Calculations on gaseous TeBr4 (name: tellurium tetrabromide) with r2SCAN-D4//ωB97X-D3(BJ) (remark: not checked against measurements) yield a vertical ionization energy of 9.39 eV, an adiabatic ionization energy of 9.12 eV, a vertical electron affinity of 2.15 eV, an adiabatic electron affinity of 3.63 eV and an anion vertical detachment energy of 4.13 eV. Calculations on a 5-atom Al cluster on Ir(111) (lowest form found, unreacted with the surface) with PBEsol (remark: the same calculation in r2SCAN+rVV10 missed its lab check; a larger cell may hold a lower, longer shape) yield a binding energy per atom against isolated adatoms (positive if bound) of 0.18 eV, an energy to detach one atom as an isolated adatom of 0.28 eV, an energy per atom relative to the bulk metal of -1.08 eV, a binding energy per atom against free atoms (positive if bound) of 4.89 eV and an energy to split into adsorbed clusters of 3 and 2 atoms of 0.32 eV.